At the r2SCAN meta-GGA level, a neutral missing P atom (v_{P}) (site 5 of 7) in InGaAl₅P₇ (R3m) (42-atom supercell, referenced to the pure elements) shows a formation enthalpy of 4.5 eV.

At the r2SCAN meta-GGA level, a neutral missing Sb atom (v_{Sb}) in La₄SnSb₂ (I-42d) (28-atom supercell, referenced to the pure elements) shows a formation enthalpy of 4.1 eV.